Calculated properties

- an N dangling bond (backed by two Si) near the interface of Si3N4 on the polar faces of Al0.25Ga0.75N, 3.3 Å into the amorphous Si3N4 from interface 1, the metal face, (0001), of Al0.25Ga0.75N against Si3N4: DFT-HSE06 (remark: one site in one model; shallow levels aren't counted; the defect moves or rebonds away from this site) lowest-energy charge state with the Fermi level at the Al0.25Ga0.75N valence band edge 1 e, lowest-energy charge state with the Fermi level at the Al0.25Ga0.75N CBM -1 e
- V_O defect in the interface region of Al2O3 on Al0.25Ga0.75N(0001), 1.1 Å into the amorphous Al2O3 from interface 2, the N face, (000-1), of Al0.25Ga0.75N against Al2O3, at a site bonded to 3 Al: TASK (remark: one site in one model; shallow levels aren't counted; a nearby site is lower; a lower state of another sort isn't counted; the defect moves or rebonds away from this site; a lower structure may be missing) lowest-energy charge state with the Fermi level at the Al0.25Ga0.75N valence band edge 2 e, lowest-energy charge state with the Fermi level at the Al0.25Ga0.75N CBM -1 e
- near-interface N dangling bond back-bonded to two Ga and one Al for SiO2 on polar Al0.25Ga0.75N faces, 1.1 Å into the Al0.25Ga0.75N from interface 2, the N face, (000-1), of Al0.25Ga0.75N against SiO2: HISS (remark: one site in one model; shallow levels aren't counted) lowest-energy charge state with the Fermi level at the Al0.25Ga0.75N valence band edge 0.00 e, lowest-energy charge state with the Fermi level at the Al0.25Ga0.75N CBM -1 e